Calculated properties

| Compound | Case | Functional | Remark | Log10 of the forward rate constant in s⁻¹ (200 °C) | Log10 of the forward rate constant in s⁻¹ (300 °C) | Log10 of the forward rate constant in s⁻¹ (400 °C) |
|---|---|---|---|---|---|---|
| the reaction Ir(hfac)(CO)2* → Ir(hfac)(CO)* + CO* on Ir(111) precovered with 23.0 B per nm² | 1.61 nm² cell, hfac: hexafluoroacetylacetonate | harmonic transition-state theory on rev-vdW-DF2 | this method missed its lab check on clean surfaces' barriers; the surface itself rearranges; the layer rearranges into a higher form than its reference, and a lower one may exist; the layer has a lower arrangement that the search missed; the search may have missed a lower arrangement of the layer; may be too fast, as any rise to the separated fragments isn't counted | 5.1 | 6.7 | 7.8 |